Calculated properties

gaseous CoCp(CO)(thf), name: carbonyl(cyclopentadienyl)(tetrahydrofuran)cobalt | binary-encounter-Bethe (BEB) theory on Hartree-Fock orbitals with an ωB97M-V threshold (remark: not checked against measurements; its ionization threshold is unsure; a ground state's spin is unsure) | 8 eV total electron ionisation (EI) cross-section: 0.385 Å² | 10 eV total electron ionisation (EI) cross-section: 1.28 Å² | 12 eV total electron ionisation (EI) cross-section: 2.22 Å² | 15 eV total electron ionisation (EI) cross-section: 3.95 Å² | 20 eV total electron ionisation (EI) cross-section: 8.56 Å² | 30 eV total electron ionisation (EI) cross-section: 16.6 Å²
gaseous GeH2(NCMe), name: (acetonitrile)dihydridogermanium | binary-encounter-Bethe (BEB) theory on G0W0 levels//ωB97X-D3(BJ) (remark: not checked against measurements) | 8 eV total electron ionisation (EI) cross-section: 0.111 Å² | 10 eV total electron ionisation (EI) cross-section: 0.928 Å² | 12 eV total electron ionisation (EI) cross-section: 1.98 Å² | 15 eV total electron ionisation (EI) cross-section: 3.48 Å² | 20 eV total electron ionisation (EI) cross-section: 6.00 Å² | 30 eV total electron ionisation (EI) cross-section: 9.38 Å²
gaseous ScH, name: scandium monohydride | binary-encounter-Bethe (BEB) theory on Hartree-Fock orbitals with an ωB97M-V threshold (remark: not checked against measurements; its ionization threshold is unsure; a ground state's spin is unsure; spin-contaminated) | 8 eV total electron ionisation (EI) cross-section: 0.869 Å² | 10 eV total electron ionisation (EI) cross-section: 1.73 Å²
gaseous Hf(NiPr2)(OMe)3, name: (diisopropylamido)trimethoxohafnium | binary-encounter-Bethe (BEB) theory on Hartree-Fock orbitals with an ωB97M-V threshold (remark: not checked against measurements) | 8 eV total electron ionisation (EI) cross-section: 0.124 Å² | 10 eV total electron ionisation (EI) cross-section: 0.566 Å² | 12 eV total electron ionisation (EI) cross-section: 1.09 Å² | 15 eV total electron ionisation (EI) cross-section: 3.72 Å² | 20 eV total electron ionisation (EI) cross-section: 10.7 Å² | 30 eV total electron ionisation (EI) cross-section: 21.8 Å²
gaseous CoCp(PH3), name: (cyclopentadienyl)(phosphine)cobalt | binary-encounter-Bethe (BEB) theory on Hartree-Fock orbitals with an ωB97M-V threshold (remark: not checked against measurements) | 8 eV total electron ionisation (EI) cross-section: 0.208 Å²
gaseous Y(NH2)2, name: diamidoyttrium | binary-encounter-Bethe (BEB) theory on G0W0 levels//ωB97X-D3(BJ) (remark: not checked against measurements) | 8 eV total electron ionisation (EI) cross-section: 1.15 Å² | 10 eV total electron ionisation (EI) cross-section: 2.12 Å² | 12 eV total electron ionisation (EI) cross-section: 3.24 Å² | 15 eV total electron ionisation (EI) cross-section: 4.92 Å² | 20 eV total electron ionisation (EI) cross-section: 7.27 Å² | 30 eV total electron ionisation (EI) cross-section: 9.87 Å²
gaseous Si(NEtMe)(OMe)2, name: (ethylmethylamido)dimethoxosilicon | binary-encounter-Bethe (BEB) theory on G0W0 levels//ωB97X-D3(BJ) (remark: not checked against measurements) | 8 eV total electron ionisation (EI) cross-section: 0.0670 Å² | 10 eV total electron ionisation (EI) cross-section: 0.463 Å² | 12 eV total electron ionisation (EI) cross-section: 1.16 Å² | 15 eV total electron ionisation (EI) cross-section: 3.27 Å² | 20 eV total electron ionisation (EI) cross-section: 8.36 Å² | 30 eV total electron ionisation (EI) cross-section: 16.1 Å²
gaseous HfMe, name: methylhafnium | binary-encounter-Bethe (BEB) theory on G0W0 levels//ωB97X-D3(BJ) (remark: not checked against measurements) | 8 eV total electron ionisation (EI) cross-section: 1.07 Å² | 10 eV total electron ionisation (EI) cross-section: 2.43 Å² | 12 eV total electron ionisation (EI) cross-section: 3.73 Å² | 15 eV total electron ionisation (EI) cross-section: 5.40 Å² | 20 eV total electron ionisation (EI) cross-section: 7.60 Å² | 30 eV total electron ionisation (EI) cross-section: 9.82 Å²